DFT results

amorphous mixed oxide of indium, gallium and zinc in the atomic proportions 5:1:6, In atom (bonded to 4 O and 1 H; to 4 O without the defect; 1.87 Å from the defect) at an O vacancy holding two H (charge +2; as one H on metal and a hydroxyl; the missing O was bonded to 2 In and 1 Ga; nearest metals Ga at 1.7 Å, In at 2.1 Å, Zn at 3.2 Å, In at 3.3 Å and Zn at 3.4 Å); r2SCAN meta-GGA (remark: not checked against measurements; a learned potential made the glass; without the cell's charged background, about 0.2 eV higher per unit of positive charge; with the core hole its sign may differ); initial-state In 1s core-level binding energy shift relative to the In average in the defect-free film 0.56 eV; In 1s binding energy shift without final-state effects, relative to the same atom in the absence of the defect 0.58 eV